DFT results

With vdW-DF-C09, we obtain for ordered Ge2Sn0.5Si0.5N4 (R3m, no. 160) a formation energy of -0.30 eV per atom.

Calculations on Ti4C3N (R-3m, no. 166) with r²SCAN (remark: doubtful: it includes the strain energy of another functional's geometry) yield a formation energy of -1.29 eV per atom.

With r²SCAN, we obtain for Hf5N5SO (Cm, no. 8) a formation energy of -2.11 eV per atom.

With LDA, we obtain for a two-dimensional (2D) nanosheet of ordered In0.5Ga0.5Se0.375S0.125Te0.5 (remark: doubtful: it includes the strain energy of another functional's geometry) a formation energy of -0.37 eV per atom.

Calculations on Ta2NbCN2 (Amm2) with GGA-PBE yield a formation energy of -0.91 eV per atom.

With PET-OMat-S (machine-learned potential), we obtain for Co2Fe2Mn (Immm, no. 71) a formation energy of 0.06 eV per atom.

Calculations on a two-dimensional (2D) nanosheet of InAl5Te3Se3 with MACE-MPA-0+D3(BJ) (machine-learned potential) yield a formation energy of -0.40 eV per atom.

With PBE+D3(BJ), we obtain for Sn2TiS4Se2 (C2/m, no. 12) a formation energy of -0.68 eV per atom.

Experimentally, TiSi (orthorhombic, Pnma) has a formation enthalpy of -39.2 kcal/mol. With GGA-PBE, we obtain for TiSi (Cmmm) a formation energy of -0.53 eV per atom.

Calculations on Ni7Pd2Fe2Mn (Pm, no. 6) with GGA-PBE yield a formation energy of -0.09 eV per atom.

With PET-MAD-S 1.6 (machine-learned potential), we obtain for GaAlAsSb (P3m1) a formation energy of -0.31 eV per atom.

Calculations on ordered SnS1.5Se0.5 (Pm, no. 6) with PET-OMat-S+D3(BJ) (machine-learned potential) yield a formation energy of -0.50 eV per atom.

Calculations on Fe2Co3Ni3 (P4mm) with SevenNet-0 (machine-learned potential) yield a formation energy of -0.02 eV per atom.

With GGA-PBE, we obtain for ordered Hf0.5Zr0.5SiO4 (I-4m2, no. 119) a formation energy of -3.16 eV per atom.

With GGA-PBEsol, we obtain for Rb5KF6 (C2/m, no. 12) a formation energy of -2.67 eV per atom.

With GGA-PBE, we obtain for ordered Si0.25Ge0.75O2 (P3m1, no. 156) a formation energy of -1.79 eV per atom.

Calculations on NiHfSi (F-43m, no. 216) with GGA-PBE (remark: doubtful: it includes the strain energy of another functional's geometry) yield a formation energy of -0.79 eV per atom.

With PBE+D3, we obtain for MgCdI4 (P21/m) (remark: doubtful: it includes the strain energy of another functional's geometry) a formation energy of -1.04 eV per atom.

Calculations on VP2O7 (P21) with GGA-PBE yield a formation energy of -2.20 eV per atom.

Calculations on PbSiSn2 (Cm, no. 8) with vdW-DF-C09 yield a formation energy of 0.22 eV per atom.

With PBEsol+D3(BJ), we obtain for BaGe3 (P6_3/mmc, no. 194) (remark: doubtful: it includes the strain energy of another functional's geometry) a formation energy of -0.48 eV per atom.

Calculations on a two-dimensional (2D) nanosheet of BiSnSbS4 (R3m, no. 160) (1L) with r2SCAN+rVV10 (remark: doubtful: it includes the strain energy of another functional's geometry) yield a formation energy of -0.37 eV per atom.

Calculations on GaInBAs3 (P3m1, no. 156) with PET-OMAD-S (machine-learned potential) yield a formation energy of 0.08 eV per atom.

With LDA, we obtain for Ga3AsSb2 (P3m1, no. 156) (remark: doubtful: it includes the strain energy of another functional's geometry) a formation energy of -0.17 eV per atom.

With AM05, we obtain for ordered In0.5Ga0.5AlO3 (Cm, no. 8) a formation energy of -2.27 eV per atom.

With PBE+D3(BJ), we obtain for stibioclaudetite (SbAsO3) a formation energy of -1.24 eV per atom.

Calculations on Pb3SiGe2Cl18 (R32, no. 155) with GGA-PBE (remark: doubtful: it includes the strain energy of another functional's geometry) yield a formation energy of -0.98 eV per atom.

With MACE-MPA-0 (machine-learned potential), we obtain for Ga5N2Sb3 (C2) a formation energy of -0.05 eV per atom.

With GGA-PBEsol, we obtain for zinc metastannate (ZnSnO3) (C2/m, no. 12) a formation energy of -1.64 eV per atom.

Calculations on xenotime-type scandium phosphate with r²SCAN yield a formation energy of -3.17 eV per atom.

With AM05, we obtain for Ti4PdPt3Sn2Si2 (Cmm2) (remark: doubtful: it includes the strain energy of another functional's geometry) a formation energy of -0.77 eV per atom.

With GGA-PBEsol, we obtain for L21 AlNi2Nb a formation energy of -0.46 eV per atom.